At the r2SCAN shifted to the HSE06 gap level, calcium metavanadate [C2/m, monoclinic] shows an index of refraction at 589 nm almost perpendicular to the ab-plane of 2.16, a b-axis refractive index at 589 nm of 2.27 and a n(589 nm) at 7° from the a axis of 2.40.

According to r2SCAN+rVV10 shifted to the HSE06 gap, C2H6Zn [P21/c, monoclinic] has an index of refraction at 589 nm for light polarized perpendicular to the ab-plane of 1.67, a na(589 nm) of 1.76 and a b-axis refractive index at 589 nm of 1.77.

According to r2SCAN shifted to the HSE06 gap, CeCd(PO4)2 [I-4m2, tetragonal] has a real part of the refractive index at 589 nm with the electric field perpendicular to c of 2.00 and an index of refraction along c at a wavelength of 589 nm of 2.16.

At the r2SCAN shifted to the HSE06 gap level, CaNb10O18 (calcium niobium oxide) [Pc, monoclinic] shows a n(589 nm) at 52° from c of 3.83, a b-axis refractive index at 589 nm of 3.36 and a n(589 nm) at 31° from the a axis of 4.14.